Computed values

| Compound | Case | Functional | Remark | C_Q (e²qQ/h) of ¹⁷O [MHz] | Electric field gradient asymmetry parameter |
|---|---|---|---|---|---|
| a-InGaZnO4 cooled at a rate of 3 × 10¹² K/s | O atom (bonded to 2 In and 1 Ga; 3.83 Å from the defect) at interstitial H (charge -1; as a hydroxyl; nearest metals Ga at 2.4 Å, In at 2.7 Å, Ga at 2.7 Å, In at 2.9 Å and Ga at 3.2 Å) | r²SCAN | such values missed their lab check; a learned potential made the glass; it may ionize in a larger cell; metals trap two of the electrons, and in HSE06 such forms are almost never as stable as charge +1 | 4.83 | 0.28 |